KHgI3·H2O [Pna21] by r2SCAN+rVV10 => elastic constant (C44) 4.6 GPa, elastic constant (C55) 7.1 GPa, elastic constant (C66) 5.0 GPa